Computed values

When the aqueous cleavage of the Si-O bond of SiF-O at a bridgehead of the cage Si(OSiH2O)3SiH (a cluster model of SiO2) by F⁻ (3 additional explicit H₂O, etchant at 1 mol L⁻¹, associative reaction path) is calculated with r2SCAN-D4/SMD//B3LYP-D4 (remark: this method missed its lab check; the change with temperature is unreliable), the log10(k_Eyring/s⁻¹) per bond at 80 °C with 1 mol/L etchant is 4.5.
When Si–O bond cleavage in Si(OH)2F-OSiH3 (a cluster model of SiO2) by H3PO4 in aqueous solution (no explicit water beyond the model, etchant concentration 1 mol·L⁻¹, associative mechanism) is calculated with r2SCAN-D4/SMD//B3LYP-D4 (remark: this method missed its lab check; the change with temperature is unreliable), the log10(k_Eyring/s⁻¹) per bond at 80 °C with 1 mol/L etchant is 3.3 and the log10(k_Eyring/s⁻¹) per bond at 160 °C with 1 mol/L etchant is 3.4.
We ran ωB97M-V/C-PCM//B3LYP-D4 on Zn–S bond cleavage in Zn(OH)(H2O)2-SH (a cluster model of ZnS) by HCl in aqueous solution (1 M pre-complexed etchant, +3 explicit H2O, new metal-ligand bond forms first) (remark: this method missed its lab check; the change with temperature is unreliable; the metal has fewer neighbors than in many solids, so may react far more easily than its film; the metal may hold too few waters; ωB97M-V's barriers on metals are below measured ones) and found that its log10 of the reaction rate per bond in 1/s from the Eyring equation at 80 °C with the preassociated etchant complex at 1 M is 4.1.
We ran PBE0-D3(BJ)/SMD//B3LYP-D4 on the cleavage of the Si–Cl bond in Si(SiH3)3–Cl (a cluster model of halogen-etched silicon) by H3PO4 in aqueous solution (3 additional explicit H₂O, etchant at 1 mol L⁻¹, associative reaction path) (remark: this method missed its lab check; the change with temperature is unreliable; rough, as its top isn't a saddle) and found that its log10(k_Eyring/s⁻¹) per bond at 80 °C with 1 mol/L etchant is 3.8 and its log10(k_Eyring/s⁻¹) per bond at 160 °C with 1 mol/L etchant is 3.4.